Computed values

Al5NiCoRu3 (space group P4mm) (at 4 GPa) was studied in PET-OMat-S (machine-learned potential), where its mean atomic volume equals 12.7 Å³/atom.
Within r2SCAN, BeNa2GeAs2 (space group P3m1) is found to have a median of the energy distribution of optical transitions of 3.786 eV.
NiVNb2 (space group Ama2) (-1.6% uniaxial strain along [010]) was studied in HSE06, where its mean atomic volume equals 14.8 Å³/atom.
Within PET-OMAD-S (machine-learned potential), InAg7 (space group Pmmm) (on the lattice of Ag7Al) is found to have a K0 of 133 GPa.
Y3Ag4SbO4S4 (space group I4mm) was studied in SevenNet-0 (machine-learned potential) (remark: without LO-TO splitting), where its maximum zone-center phonon frequency (no LO-TO splitting) equals 526 cm^-1.
CoMnP (space group P-62m) was studied in optB88-vdW (remark: doubtful: it includes the strain energy of another functional's geometry), where its formation energy per atom equals -0.56 eV atom⁻¹.
NbS2 (space group Pa-3) was studied in PET-OMAD-S (machine-learned potential) (remark: doubtful: it includes the strain energy of another functional's geometry), where its energy relative to the R3m phase equals 417.9 meV atom⁻¹.
ZnBi2 (space group P-3m1) was studied in TPSS, where its average vF equals 7.459 10⁵ m/s.
Hf4Ba5O13 (space group I4/mmm) (+1% uniaxial strain along [001]) was studied in r2SCAN, where its average electron effective mass equals 0.82 m₀.
CuAu-ordered GaCuS2 was studied in WC, where its K0 equals 88 GPa. Measurements on GaCuS2 (gallite, I-42d) find a bulk modulus of 96 GPa (isothermal, static compression).
Within r2SCAN+D3(BJ)-ATM, C3H7NO2Te (space group P212121) is found to have an average electron effective mass of 2.09 m₀.
Cs2TiCl4IBr (space group I4mm) was studied in HSE06, where its computed smallest direct gap equals 2.488 eV.
Within r2SCAN, Ni4PtMn (space group C2/m) is found to have a total magnetic moment per atom of 1.11 μB per atom.
NiPt2Pd3Fe2 (space group Pmm2) was studied in PBEsol, where its mean atomic volume equals 13.5 Å³/atom.
Tl4SiC4 (space group P63mc) was studied in r2SCAN, where its elastic stiffness constant C33 equals 109.3 GPa, its elastic stiffness constant C44 equals 20.87 GPa, its isotropic Poisson ratio (VRH) equals 0.350, its longitudinal wave velocity of the polycrystalline aggregate equals 3.495 km s⁻¹, its transverse elastic wave velocity in the polycrystal equals 1.678 km s⁻¹ and its θD from elastic constants equals 216.8 K.
MgZr2N (space group Cmcm) was studied in r2SCAN, where its mean atomic volume equals 17.5 Å³/atom.